First-principles data

MgMoN2 in P63/mmc, magnesium-site tellurium, 1-in-8 replacement / r2SCAN meta-GGA / substitutional energy: 10.0 eV
Pt5Al in C2/m / DFT (PBEsol) / incompressibility: 258 GPa